Simulation summary

- chalcopyrite cadmium tin arsenide (I-42d, tetragonal): r2SCAN+rVV10 incompressibility 58 GPa
- SnRbIO6 (P6322, hexagonal): HSE06 theoretical Eg (direct) 4.45 eV, theoretical fundamental gap including spin–orbit effects 4.29 eV, mass density 4.59 g/cm³, formation energy with respect to competing phases 30 meV atom⁻¹
- orthorhombic lanthanum indate (Pnma, orthorhombic): SCAN mass density 7.17 g/cm³
- Zn2FeCr3O8 (R-3m), (01-12) surface: r2SCAN (remark: may be polar) surface energy 1.73 J m⁻²